{"compound": "amorphous In-Ga-Zn-O (In:Ga:Zn = 2:1:1)", "system": "In atom (bonded to 6 O; 3.80 Å from the defect) at an O vacancy with one H 2.3 Å away (charge -1; as H on metal; the missing O was bonded to 1 In and 2 Ga; the metals nearest to the vacant site are Ga at 1.7 Å, In at 1.7 Å, Ga at 2.2 Å, Zn at 3.2 Å and In at 3.2 Å)", "method": "HSE06 on r²SCAN geometries", "remark": "such values missed their lab check, which had only other elements; a learned potential made the glass; it may ionize in a larger cell; metals trap two of the electrons, and in HSE06 such forms are almost never as stable as charge +1", "quadrupole coupling C_Q of ¹¹⁵In [MHz]": -110}
{"compound": "hydroxylated α-Al2O3(0001) slab bearing 15.3 bridging OH per square nanometer of surface", "system": "band of the Ru-C stretch of C bonded to O and Ru (one mode per cell) at the reacting site after the step Ru(dmbd)(CO)3 → Ru(dmbd)(CO)2* + CO (dmbd = 2,3-dimethylbutadiene), 1.4 nm² cell", "method": "DFT-PBEsol", "remark": "the product may have lower forms", "mean length of the stretching bonds [Å]": 1.871}